DFT results

clean Si(100)-p(2×2) surface with asymmetric dimers, C atom (bonded to 2 H, and to 2 Si of the surface) of intact adsorbed CH2, coverage 0.85 per nm² by r²SCAN ΔSCF on r²SCAN+rVV10 geometries (remark: not checked against measurements) -> C 1s core-level shift with respect to C bound to 4 H atoms in gaseous CH4 -2.24 eV, initial-state term of ΔE_B(C 1s) relative to C attached to 4 H in CH4 gas 1.55 eV, C 1s BE shift due to final-state effects, referenced to C with 4 bonded H neighbors in CH4 vapor -3.79 eV
bare RuAl(110), C atom (in C5CrO5; bonded to O and Cr, and to 2 Ru and Al of the surface; one of 2 alike) of reacted Cr(CO)6 (split into C5CrO5 (on Al and Ru) and CO (on Al and Ru)), coverage 1.00 per nm² by RPBE ΔSCF on r²SCAN+rVV10 geometries (remark: not checked against measurements; other products may be lower) -> C 1s BE shift (adsorbate-free surface WF added, ref. C bound to O and Cr in Cr(CO)6 gas) -3.63 eV
pristine ruthenium (0001) substrate, C atom (in C6H6N; bonded to H and 2 C, and to Ru of the surface; C-C 1.43 to 1.44 Å, C-surface Ru 2.49 Å; one of 2 alike) of the adsorbed product of the step aniline → NHPh* + H* (aniline dissociates at a bond to H), coverage 0.99 per nm² by PBEsol ΔSCF on r²SCAN+rVV10 geometries (remark: not checked against measurements; the product may have lower forms) -> work-function-corrected C 1s binding-energy shift (φ of the adsorbate-free surface added) relative to C bonded to H and 2 C in the free aniline molecule, with bonds of 1.39 and 1.40 Å to heavy atoms -0.17 eV
β-Si3N4(0001) with 6.0 NH2 and 6.0 NH per nm², C atom (in C6H16HfN2; bonded to 3 H and N; one of 2 alike) of the adsorbed product of the step N-H* + N-Hf(NEtMe)3* → (N)2Hf(NEtMe)2* + HNEtMe (earlier: Hf(NEtMe)4 binds at N-H and loses NEtMe as HNEtMe), coverage 0.67 per nm² by HSE06 ΔSCF on r²SCAN+rVV10 geometries (remark: not checked against measurements; the product may have lower forms) -> C 1s CLS (reference: C bound to 3 H and 1 N in gas-phase TEMAHf) -1.09 eV